Compound; Space group; Functional; Theoretical band gap [eV]; measured
cubic Sc2O3; Ia-3; r²SCAN; 4.43; band gap 6.3 eV (bixbyite)